Ba2RhZn (P63/mmc)
functional: r2SCAN+rVV10
Ba 5p PDOS per atom integrated over occupied states: 6.0
normalized first moment of the occupied Ba 5p projected density of states about EF: -14.16 eV
Rh 4d PDOS per atom integrated over occupied states: 9.0
normalized first moment of the occupied Rh 4d projected density of states about EF: -1.95 eV
Zn 3d PDOS per atom integrated over occupied states: 10
normalized first moment of the occupied Zn 3d projected density of states about EF: -7.29 eV

As16Ca11Si9 (P1, No. 1)
functional: r²SCAN
electron effective mass me* at 14° to [110]: 0.44 m0
effective mass of electrons at an angle of 20° to the crystallographic a axis: 0.77 m0
electron effective mass me* at 4° from the (001) normal: 2.0 m0

BiCaCr2O8 (F222, No. 22)
functional: r2SCAN+U
shortest Cr–O bond length: 1.66 Å
shortest Bi–O bond length: 2.37 Å
shortest Ca–O bond length: 2.39 Å

InNp3O12Rb2 (C2/m, No. 12)
functional: r²SCAN
average volume per atom: 18.1 A^3/atom

Cu3Rh2Sc4 (C2/m, No. 12)
functional: r²SCAN
unscreened free-electron (Drude) plasma energy: 3.44 eV
smallest principal value of unscreened ħω_p: 3.09 eV
lowest bulk plasmon energy: 12.39 eV
quasi-static Q_LSPR (−ε1/ε2) at 633 nm: 0.30
solar-weighted absorptance of an optically thick sample: 42 %
fraction of daylight transmitted by a 10-nm-thick film: 38 %

LaAgAsF (P4/nmm)
functional: r²SCAN
in-plane electron effective mass m*ab: 0.11 m0
me* along c: 1.2 m0

C7H5FO3 (P2_1/c, No. 14)
functional: r2SCAN+rVV10
shortest H–O bond length: 1.00 Å
shortest C–H bond length: 1.08 Å
shortest C–O bond length: 1.25 Å
shortest C–F bond length: 1.34 Å
C–C nearest-neighbor distance: 1.37 Å

C10H13BrO2 (P21)
functional: r2SCAN+rVV10
zz component of the Br electric-field-gradient tensor in its principal axis system: 71.2 ×10²¹ V/m²
asymmetry parameter η of the Br EFG tensor: 0.02
magnitude of the Br quadrupole coupling constant: 532 MHz
highest Br NQR frequency: 266 MHz

As2Cs3ErO8 (P-3m1, No. 164)
functional: r²SCAN
remark: 4f levels left out
hull distance: 0.0 meV/atom
density: 5.32 g/cm³

C11H16Cl3N5Pd (P-1, No. 2)
functional: r2SCAN+rVV10
shortest N–H bond length: 1.01 Å
shortest C–H bond length: 1.08 Å
shortest C–N bond length: 1.29 Å
C–C nearest-neighbor distance: 1.39 Å
shortest C–Cl bond length: 1.74 Å
shortest Pd–N bond length: 1.96 Å

O2SeSr2TeZn2 (P3m1, No. 156)
functional: r²SCAN
bandgap (r2SCAN, SOC not included): 1.49 eV

Li4O4Tc (P-1, No. 2)
functional: r²SCAN
energy offset ΔE to the next same-spin valence band: 0.18 eV